Crystal	Space group	Method	Formation energy [eV/atom]
Zr2Nb6C7	P4332	r²SCAN	-0.79
YbZnGa	P63/mmc	r²SCAN	-0.54
HfGe	Cmcm	r²SCAN	-0.68
B1 BeSe	-	r²SCAN	-0.33